First-principles data

Ti substituting for Al at the Σ3 (112)[1-10] symmetric tilt grain boundary in IrAl with the CsCl structure, solute coverage of one atom per 0.88 nm² by RPBE (remark: not checked against measurements) => lowest segregation energy, referenced to a substitutional site in bulk IrAl (negative values favour segregation) -0.29 eV